Computed values

* orthorhombic VZrGe₂ [Cmmm], at 5 GPa: LDA electronic DOS in a window of about ±0.2 eV centered on the Fermi energy 0.687 states/eV per atom, avg. Fermi velocity vF 3.101 10⁵ m/s
* monoclinic ordered PtSi₀.₇₅Ge₀.₂₅ [Pm], -1.5% biaxial strain in the (001) plane: PBE electronic DOS in a window of about ±0.2 eV centered on the Fermi energy 0.244 states/eV per atom, elastic strain energy 5.616 meV atom⁻¹, mean biaxial stress (tension positive) -3.793 GPa
* NiTeSe [P3m1], +2% uniaxial strain along [0001]: r2SCAN electronic DOS in a window of about ±0.2 eV centered on the Fermi energy 0.434 states/eV per atom, avg. Fermi velocity vF 5.512 10⁵ m/s
* kagome FeGe, +3.6% shear strain between [0001] and [1-100]: PBE electronic DOS in a window of about ±0.2 eV centered on the Fermi energy 0.705 states/eV per atom, spin polarisation near the Fermi level -41.95 %, highest spin magnetic moment among all atomic sites 1.537 Bohr magnetons; vs experiment: unstrained FeGe (hexagonal, P6/mmm): ordered moment 1.7 μB (for Fe, neutron diffraction)
* hexagonal Li₆CoSn₂ [P6̄2m], on the lattice of Li6CoBi2: PBEsol (remark: doubtful) electronic DOS in a window of about ±0.2 eV centered on the Fermi energy 0.827 states/eV per atom
* monoclinic ordered ZrMoSi₁.₅Ge₀.₅ [Pm]: revPBE electronic DOS in a window of about ±0.2 eV centered on the Fermi energy 0.753 states/eV per atom
* rhombohedral VMoN₂ [R3̄m]: optB88-vdW electronic DOS in a window of about ±0.2 eV centered on the Fermi energy 0.898 states/eV per atom, avg. Fermi velocity vF 3.361 10⁵ m/s
* Sr2IrO4 [I4/mmm]: vdW-DF-cx electronic DOS in a window of about ±0.2 eV centered on the Fermi energy 0.518 states/eV per atom
* rhombohedral TaWC₂ [R3̄m], -4.5% biaxial strain in the (10-10) plane: rSCAN electronic DOS in a window of about ±0.2 eV centered on the Fermi energy 0.377 states/eV per atom, avg. Fermi velocity vF 7.044 10⁵ m/s
* monoclinic GaB₃PSb₂As [Pm]: PBEsol electronic DOS in a window of about ±0.2 eV centered on the Fermi energy 0.163 states/eV per atom
* rhombohedral Ta₃Al₂C₃Si₂ [R3m], +1.5% biaxial strain in the (10-10) plane, other dimensions held: LDA electronic DOS in a window of about ±0.2 eV centered on the Fermi energy 0.235 states/eV per atom
* rock-salt HfN [Fm-3m]: LDA electronic DOS in a window of about ±0.2 eV centered on the Fermi energy 0.296 states/eV per atom, avg. Fermi velocity vF 11.12 10⁵ m/s